## ZnGeAs2 (space group #115)
G0W0 from HSE06 with spin-orbit coupling results
E_inv (G0W0, negative for inverted bands): 0.46 eV
G0W0 class margin: 0.46 eV